Computed values

Crystal; Case; Method; Remark; Result
amorphous In-Zn-O with In:Zn = 1:1; "Zn atom (neighbours O at 1.93, 2.00, 2.01 and 2.05 Å; nearest metal Zn at 3.02 Å), defect-free, quenched sample 6"; LAK ΔSCF on r²SCAN geometries; "not checked against measurements; a learned potential made the glass"; Zn 2p XPS binding energy shift vs. the mean over Zn atoms in the defect-free film 0.22 eV
In-Ga-Zn oxide (amorphous, 5:1:6 metal atomic ratio); "Zn atom (neighbours O at 1.92, 1.97, 1.97 and 2.04 Å; nearest metal Zn at 2.67 Å; 3.81 Å from the defect) at interstitial H (charge +1; as a hydroxyl; nearest metals Ga at 2.4 Å, In at 2.6 Å, Zn at 2.9 Å, In at 3.1 Å and In at 3.2 Å)"; HSE06 ΔSCF on r²SCAN geometries; "not checked against measurements; a learned potential made the glass; without the cell's charged background, about 0.2 eV higher per unit of positive charge"; Zn 2p XPS binding energy shift vs. the mean over Zn atoms in the defect-free film 0.07 eV
amorphous In-Zn-O with In:Zn = 2:1; "Zn atom (neighbours O at 1.92, 1.96, 2.00, 2.17 and 2.43 Å; nearest metal Zn at 2.92 Å; 2.42 Å from the defect) at interstitial H (charge +1; as a hydroxyl; nearest metals Zn at 2.4 Å, Zn at 2.5 Å, In at 2.6 Å, Zn at 2.6 Å and Zn at 3.0 Å)"; HSE06 ΔSCF on r²SCAN geometries; "not checked against measurements; a learned potential made the glass; without the cell's charged background, about 0.2 eV higher per unit of positive charge"; Zn 2p XPS binding energy shift vs. the mean over Zn atoms in the defect-free film 0.25 eV
amorphous In-Zn-O with In:Zn = 1:2; "Zn atom (neighbours O at 1.98, 2.01 and 2.13 Å; H at 1.66 Å; nearest metal In at 2.72 Å; 1.66 Å from the defect) at an O vacancy with one H 2.5 Å away (charge -1; as H on metal; the missing O was bonded to 1 In and 3 Zn; the metals nearest to the vacant site are In at 1.6 Å, Zn at 1.8 Å, Zn at 1.8 Å, Zn at 2.1 Å and In at 3.4 Å)"; HSE06 ΔSCF on r²SCAN geometries; "not checked against measurements; a learned potential made the glass; it may ionize in a larger cell; metals trap two of the electrons, and in HSE06 such forms are almost never as stable as charge +1; without the cell's charged background, about 0.2 eV higher per unit of positive charge"; Zn 2p XPS binding energy shift vs. the mean over Zn atoms in the defect-free film -0.07 eV
amorphous In-Ga-Zn oxide (In:Ga:Zn = 2:3:1); "Zn atom (neighbours O at 2.05, 2.10, 2.12 and 2.14 Å; H at 1.74 Å; nearest metal Ga at 2.87 Å; 1.74 Å from the defect) at interstitial H (charge -1; as H on metal; nearest metals Zn at 1.7 Å, Zn at 2.0 Å, In at 2.4 Å, In at 2.8 Å and Ga at 3.6 Å)"; LAK ΔSCF on r²SCAN geometries; "not checked against measurements; a learned potential made the glass; usually not the lowest form at this charge; includes a lasting rearrangement of the glass; without the cell's charged background, about 0.2 eV higher per unit of positive charge"; Zn 2p XPS binding energy shift vs. the mean over Zn atoms in the defect-free film -0.12 eV
amorphous In-Zn-O with In:Zn = 1:5; "Zn atom (with a share of the trapped electrons; neighbours O at 1.95, 1.96 and 2.01 Å; nearest metal In at 2.77 Å; 2.07 Å from the defect) at an O vacancy (charge 0; the missing O was bonded to 2 In and 2 Zn; nearest metals In at 1.7 Å, Zn at 1.9 Å, Zn at 2.1 Å, In at 2.9 Å and Zn at 3.2 Å)"; LAK ΔSCF on r²SCAN geometries; "not checked against measurements; a learned potential made the glass; it may ionize in a larger cell"; Zn 2p XPS binding energy shift vs. the mean over Zn atoms in the defect-free film -0.06 eV
ZnSe; Pb_Zn defect, charge +2, atom: Zn with 4 Se at 2.42 to 2.53 Å, 4.1 Å from the defect; r²SCAN ΔSCF; such values missed their lab check, which had only other elements; "Zn 2p core-level binding energy shift from the defect-free crystal 0.71 eV; initial-state term of ΔE_B(Zn 2p) (defective minus perfect crystal) 0.75 eV; final-state contribution to the Zn 2p core-level shift relative to the perfect crystal -0.04 eV"
am-InGaZnO₄; "Zn atom (with a share of the trapped electrons; neighbours O at 2.06, 2.16, 2.17 and 2.26 Å; nearest metal Ga at 2.60 Å; 1.94 Å from the defect) at an O vacancy holding one H (charge -1; as H on metal; the missing O was bonded to 2 Ga and 1 Zn; nearest metals Ga at 1.4 Å, Zn at 1.9 Å, Ga at 2.3 Å, Ga at 3.0 Å and Zn at 3.4 Å)"; r²SCAN ΔSCF; "not checked against measurements; a learned potential made the glass; it may ionize in a larger cell; metals trap two of the electrons, and in HSE06 such forms are almost never as stable as charge +1; without the cell's charged background, about 0.2 eV higher per unit of positive charge"; Zn 2p XPS binding energy shift vs. the mean over Zn atoms in the defect-free film -0.45 eV
amorphous Ga-Zn-O with Ga:Zn = 5:1; "Zn atom (neighbours O at 1.93, 1.95 and 1.97 Å; H at 1.64 Å; nearest metal Ga at 2.92 Å; 1.64 Å from the defect) at an O vacancy with one H 2.2 Å away (charge -1; as H on metal; the missing O was bonded to 2 Ga and 1 Zn; the metals nearest to the vacant site are Ga at 1.4 Å, Ga at 1.6 Å, Zn at 2.4 Å, Ga at 2.7 Å and Zn at 3.1 Å)"; r²SCAN ΔSCF; "not checked against measurements; a learned potential made the glass; metals trap two of the electrons; without the cell's charged background, about 0.2 eV higher per unit of positive charge"; Zn 2p XPS binding energy shift vs. the mean over Zn atoms in the defect-free film -0.21 eV
In-Ga-Zn oxide (amorphous, 3:2:1 metal atomic ratio); "Zn atom (neighbours O at 1.94, 1.99, 2.08 and 2.17 Å; H at 1.85 Å; nearest metal In at 3.08 Å; 1.85 Å from the defect) at interstitial H (charge -1; as H on metal; nearest metals Zn at 1.8 Å, In at 1.9 Å, Ga at 2.6 Å, Ga at 3.0 Å and In at 3.0 Å)"; LAK ΔSCF on r²SCAN geometries; "not checked against measurements; a learned potential made the glass; usually not the lowest form at this charge; without the cell's charged background, about 0.2 eV higher per unit of positive charge"; Zn 2p XPS binding energy shift vs. the mean over Zn atoms in the defect-free film -0.16 eV
amorphous In-Ga-Zn oxide (In:Ga:Zn = 3:1:1); random atom, defect-free; LAK ΔSCF on r²SCAN geometries; "not checked against measurements; a learned potential made the glass"; "ΔBE(Zn 2p) relative to the Zn mean in the defect-free film (min of 16 sites) -0.31 eV; Zn 2p chemical shift with respect to the average Zn 2p binding energy in the defect-free film, highest of 16 sites 0.83 eV; Zn 2p XPS BE shift variability between sites (1 SD, n = 16) 0.32 eV; average Zn 2p chemical shift for zinc bonded to 4 O (9 sites, relative to the mean zinc binding energy in the defect-free film) 0.01 eV; average Zn 2p chemical shift for zinc bonded to 5 O (5 sites, relative to the mean zinc binding energy in the defect-free film) 0.01 eV"
amorphous Ga-Zn oxide (Ga:Zn = 1:2); "Zn atom (with a share of the trapped electrons; neighbours O at 1.98, 2.04 and 2.14 Å; nearest metal Ga at 2.43 Å; 1.54 Å from the defect) at an O vacancy holding one H (charge -1; as H on metal; the missing O was bonded to 1 Ga and 2 Zn; nearest metals Zn at 1.5 Å, Ga at 1.6 Å, Zn at 1.9 Å, Ga at 3.2 Å and Zn at 3.2 Å)"; r²SCAN ΔSCF; "not checked against measurements; a learned potential made the glass; metals trap two of the electrons, and in HSE06 such forms are almost never as stable as charge +1; without the cell's charged background, about 0.2 eV higher per unit of positive charge"; Zn 2p XPS binding energy shift vs. the mean over Zn atoms in the defect-free film -0.30 eV
amorphous Ga-Zn oxide (Ga:Zn = 1:1); "Zn atom (with a share of the trapped electrons; neighbours O at 1.95, 1.98 and 2.08 Å; nearest metal Ga at 2.37 Å; 4.7 Å from the defect) at an O vacancy holding one H (charge -1; as H on metal; the missing O was bonded to 1 Ga and 2 Zn; nearest metals Zn at 1.5 Å, Zn at 2.1 Å, Ga at 2.7 Å, Ga at 2.9 Å and Ga at 3.4 Å)"; r²SCAN ΔSCF; "not checked against measurements; a learned potential made the glass; metals trap two of the electrons; without the cell's charged background, about 0.2 eV higher per unit of positive charge"; Zn 2p XPS binding energy shift vs. the mean over Zn atoms in the defect-free film -0.58 eV
In-Ga-Zn oxide (amorphous, 1:1:2 metal atomic ratio); "Zn atom (neighbours O at 1.83, 1.93 and 2.02 Å; nearest metal In at 3.19 Å; 2.32 Å from the defect) at an O vacancy (charge +2; the missing O was bonded to 2 In and 2 Zn; nearest metals Zn at 2.3 Å, In at 2.3 Å, In at 2.3 Å, Zn at 2.8 Å and Zn at 3.2 Å)"; LAK ΔSCF on r²SCAN geometries; "not checked against measurements; a learned potential made the glass; without the cell's charged background, about 0.2 eV higher per unit of positive charge"; Zn 2p XPS binding energy shift vs. the mean over Zn atoms in the defect-free film 0.88 eV
amorphous Ga-Zn-O with Ga:Zn = 2:1; "Zn atom (with a share of the trapped electrons; neighbours O at 1.98, 2.08 and 2.16 Å; H at 2.02 Å; nearest metal Ga at 2.60 Å; 1.64 Å from the defect) at an O vacancy with one H 2.0 Å away (charge -1; as H on metal; the missing O was bonded to 2 Ga and 2 Zn; the metals nearest to the vacant site are Ga at 1.5 Å, Zn at 1.6 Å, Ga at 2.0 Å, Zn at 2.7 Å and Zn at 2.8 Å)"; r²SCAN ΔSCF; "not checked against measurements; a learned potential made the glass; metals trap two of the electrons; without the cell's charged background, about 0.2 eV higher per unit of positive charge"; Zn 2p XPS binding energy shift vs. the mean over Zn atoms in the defect-free film -0.21 eV
In-Ga-Zn oxide (amorphous, 1:3:2 metal atomic ratio); "Zn atom (neighbours O at 1.90, 1.93, 1.98 and 2.10 Å; nearest metal Ga at 2.81 Å), defect-free, quenched sample 6"; LAK ΔSCF on r²SCAN geometries; "not checked against measurements; a learned potential made the glass"; Zn 2p XPS binding energy shift vs. the mean over Zn atoms in the defect-free film 0.03 eV
cubic In₂O₃; Zn_In-Mg_In complex, charge 0, on the In site with 6 O at 2.13 to 2.23 Å, atom: Zn with 5 O at 1.99 to 2.20 Å, part of the defect; PBEsol ΔSCF on r²SCAN geometries; such values missed their lab check, which had only other elements; Zn 2p core-level shift with respect to Zn_In in the -1 charge state 0.42 eV
amorphous In-Zn-O with In:Zn = 1:3; "Zn atom (neighbours O at 1.95, 2.02 and 2.15 Å; H at 1.63 Å; nearest metal Zn at 3.09 Å; 1.63 Å from the defect) at two interstitial H from a split H2 (charge 0; as one H on metal and a hydroxyl; the metals nearest to either H are Zn at 1.6 Å, Zn at 1.7 Å, Zn at 2.5 Å, Zn at 2.5 Å and In at 2.7 Å)"; r²SCAN ΔSCF; "not checked against measurements; a learned potential made the glass; includes a lasting rearrangement of the glass"; Zn 2p XPS binding energy shift vs. the mean over Zn atoms in the defect-free film 0.25 eV
In-Ga-Zn oxide (amorphous, 2:1:3 metal atomic ratio); "Zn atom (with a share of the trapped electrons; neighbours O at 1.94, 1.97 and 2.35 Å; nearest metal Ga at 2.39 Å; 3.24 Å from the defect) at an O vacancy holding one H (charge -1; as H on metal; the missing O was bonded to 1 In and 3 Zn; nearest metals Zn at 2.0 Å, Zn at 2.2 Å, In at 2.2 Å, Zn at 2.4 Å and Zn at 3.2 Å)"; r²SCAN ΔSCF; "not checked against measurements; a learned potential made the glass; it may ionize in a larger cell; metals trap two of the electrons, and in HSE06 such forms are almost never as stable as charge +1; without the cell's charged background, about 0.2 eV higher per unit of positive charge"; Zn 2p XPS binding energy shift vs. the mean over Zn atoms in the defect-free film -0.08 eV
In-Ga-Zn oxide (amorphous, 2:1:2 metal atomic ratio); "Zn atom (with a share of the trapped electrons; neighbours O at 1.89, 1.89 and 1.93 Å; nearest metal Zn at 2.85 Å; 2.54 Å from the defect) at an O vacancy (charge 0; the missing O was bonded to 1 In and 3 Zn; nearest metals Zn at 1.5 Å, In at 1.9 Å, Zn at 2.3 Å, Zn at 2.5 Å and Zn at 3.7 Å)"; LAK ΔSCF on r²SCAN geometries; "not checked against measurements; a learned potential made the glass"; Zn 2p XPS binding energy shift vs. the mean over Zn atoms in the defect-free film 0.48 eV
In-Ga-Zn oxide (amorphous, 2:1:1 metal atomic ratio); "Zn atom (with a share of the trapped electrons; neighbours O at 1.88, 2.04 and 2.27 Å; nearest metal In at 2.80 Å; 1.6 Å from the defect) at an O vacancy with one H 2.6 Å away (charge -1; as H on metal; the missing O was bonded to 2 In and 2 Zn; the metals nearest to the vacant site are Zn at 1.6 Å, In at 1.9 Å, In at 2.1 Å, Zn at 2.5 Å and Zn at 3.5 Å)"; HSE06 ΔSCF on r²SCAN geometries; "not checked against measurements; a learned potential made the glass; metals trap two of the electrons, and in HSE06 such forms are almost never as stable as charge +1; without the cell's charged background, about 0.2 eV higher per unit of positive charge"; Zn 2p XPS binding energy shift vs. the mean over Zn atoms in the defect-free film 0.40 eV
In-Ga-Zn oxide (amorphous, 1:3:6 metal atomic ratio); "Zn atom (neighbours O at 1.95, 1.97, 2.00 and 2.01 Å; nearest metal Zn at 2.75 Å), defect-free, quenched sample 6"; LAK ΔSCF on r²SCAN geometries; "not checked against measurements; a learned potential made the glass"; Zn 2p XPS binding energy shift vs. the mean over Zn atoms in the defect-free film 0.07 eV
amorphous In-Ga-Zn oxide (In:Ga:Zn = 4:1:1); "Zn atom (neighbours O at 1.91, 2.02, 2.16 and 2.16 Å; H at 1.73 Å; nearest metal In at 2.98 Å; 1.73 Å from the defect) at an O vacancy with one H 3.6 Å away (charge -1; as H on metal; the missing O was bonded to 2 In, 1 Ga and 1 Zn; the metals nearest to the vacant site are Zn at 1.8 Å, In at 1.8 Å, Zn at 2.5 Å, In at 2.7 Å and In at 3.5 Å)"; LAK ΔSCF on r²SCAN geometries; "not checked against measurements; a learned potential made the glass; it may ionize in a larger cell; metals trap two of the electrons, and in HSE06 such forms are almost never as stable as charge +1; without the cell's charged background, about 0.2 eV higher per unit of positive charge"; Zn 2p XPS binding energy shift vs. the mean over Zn atoms in the defect-free film 0.02 eV
amorphous Ga-Zn-O with Ga:Zn = 1:5; "Zn atom (neighbours O at 1.90, 1.92, 1.92 and 2.03 Å; nearest metal Zn at 2.88 Å; 2.3 Å from the defect) at interstitial H (charge +1; as a hydroxyl; nearest metals Zn at 2.3 Å, Zn at 2.3 Å, Zn at 2.4 Å, Zn at 2.6 Å and Zn at 2.9 Å)"; r²SCAN ΔSCF; "not checked against measurements; a learned potential made the glass; without the cell's charged background, about 0.2 eV higher per unit of positive charge"; Zn 2p XPS binding energy shift vs. the mean over Zn atoms in the defect-free film -0.22 eV